First-principles data

compound  space group  case  functional  E_f [eV per atom]
Sc2AlN3  No. 164  -  GGA-PBE  -1.62
bismuth antimonide  No. 123  starting from the Pm structure  PET-OMat-S (machine-learned potential)  0.08